DFT results

| formula | symmetry | case | method | formation energy [eV] |
|---|---|---|---|---|
| monoclinic Sc2Se3 | C2/c | neutral scandium vacancy defect (Vac_{Sc}) (site 1 of 2), Se-rich case, periodic cell with 30 atoms | r2SCAN meta-GGA | 2.70 |